Computed values

MACE-MPA-0 (machine-learned potential) run on ordered In0.375Ga0.625P0.75As0.125Sb0.125 (space group Cm, no. 8) finished: ΔEf = -0.28 eV/atom
DFT (LDA) run on ordered Sn0.5GeSi1.5N4 (space group Pm, no. 6) finished: ΔEf = -0.87 eV/atom
AM05 run on ordered Zn0.4Cd0.6S0.8Te0.2 (space group I-4m2, no. 119) finished: ΔEf = -0.54 eV/atom
DFT-PBEsol run on AlGa2Li3S3O3 (space group P1, no. 1) finished: ΔEf = -1.59 eV/atom
SevenNet-l3i5 (machine-learned potential) run on CaFCl (space group P6_3/mmc, no. 194) finished: ΔEf = -3.14 eV/atom
DFT (LDA) run on Mo2WCrAs4I4, nanosheet finished: ΔEf = -0.06 eV/atom
DFT-PBEsol run on Zr2Sn2S4Te3Se, sheet finished: ΔEf = -0.73 eV/atom
LAK run on Li8SiGeO8 (space group Amm2) finished: ΔEf = -2.39 eV/atom